DFT results

Formula  Space group  Method  N_3d(E_F) of V in states/(eV·V atom)  N_5d(E_F) of Ir in states/(eV·Ir atom)  N_5d(E_F) of Pt in states/(eV·Pt atom)
V3Ir3Pt2  Immm, No. 71  r2SCAN meta-GGA  1.02  0.42  0.27